formula, symmetry, case, method, remark, result, measured
trigonal TlCdCrCl₆, P312, -, DFT (LDA), -, average volume per atom 25.5 Å^3/atom, -
8H-SiC, P63mc, -2.4% biaxial strain in the (11-20) plane, DFT (r2SCAN), -, calculated minimum direct band gap 3.234 eV, "unstrained SiC (3C, F-43m): smallest direct gap 6.0 eV (298 K)"
MnV2S6, C2/m, -, HSE06+D3(BJ), doubtful, calculated band gap 0.00 eV, -
rhombohedral SrOsF₆, R-3, -, WC, -, max. atomic spin moment m_s 1.451 μB, -